First-principles data

Calculations on Au3Zn7Cu (Cm) with BLYP yield a mean density of states in a window of roughly ±0.4 eV centred on E_F of 0.218 states/eV per atom.

With HSE06, we obtain for Pb substituting for Sn in Ti2SnN (P63/mmc) (1 in 8) a mean density of states in a window of roughly ±0.4 eV centred on E_F of 0.472 states/eV per atom.

Calculations on Sr2PtNiO6 (R-3) with PBEsol yield a mean density of states in a window of roughly ±0.4 eV centred on E_F of 0.650 states/eV per atom.

Calculations on the V_P^0 defect (4-fold site) in Ca2ScRh7P3 (I-4m2) (26-atom cell) with HSE06 yield a mean density of states in a window of roughly ±0.4 eV centred on E_F of 0.483 states/eV per atom.

With PBEsol, we obtain for the Gd_Mo defect (12-fold site) in Mo3B2 (P4/mbm) (1 in 18) a mean density of states in a window of roughly ±0.4 eV centred on E_F of 0.548 states/eV per atom, a spin polarisation near the Fermi level of -1.65 %, a M_tot per cell of 6.959 Bohr magnetons and a maximum atom-resolved spin moment of 6.867 Bohr magnetons.

With TM, we obtain for the V_Br^0 defect (site 2 of 3) in La4Br5Cl (C2/m) (30-atom cell) a mean density of states in a window of roughly ±0.4 eV centred on E_F of 0.577 states/eV per atom.

With r2SCAN, we obtain for the Ni_i^0 defect in Y2Ni4ZnAs3 (P-4m2) (30-atom cell) a mean density of states in a window of roughly ±0.4 eV centred on E_F of 0.497 states/eV per atom.

With r2SCAN, we obtain for the Ga_P^0 defect in Fe5GaP (P4/mmm) (28-atom cell) a mean density of states in a window of roughly ±0.4 eV centred on E_F of 0.545 states/eV per atom, a spin polarisation near the Fermi level of -27.45 %, a M_tot per cell of 45.92 Bohr magnetons and a maximum atom-resolved spin moment of 2.555 Bohr magnetons.

Calculations on PdNi7 (Fm-3m) with HSE06 (remark: doubtful: the run may have ended in a false, metastable or unconverged electronic or spin state) yield a mean density of states in a window of roughly ±0.4 eV centred on E_F of 0.340 states/eV per atom, a spin polarisation near the Fermi level of -48.46 % and a maximum atom-resolved spin moment of 1.143 Bohr magnetons.

With r2SCAN+SOC, we obtain for TiTaNb2N4 (P4mm) a mean density of states in a window of roughly ±0.4 eV centred on E_F of 0.422 states/eV per atom.

Calculations on the Ga_Al defect (4-fold site) in In4Al2N5As (Cm) (1 in 6) with LDA yield a mean density of states in a window of roughly ±0.4 eV centred on E_F of 0.075 states/eV per atom.

Calculations on Sr4Mg4GaSn3 (Pm) with SCAN+rVV10 yield a mean density of states in a window of roughly ±0.4 eV centred on E_F of 0.313 states/eV per atom.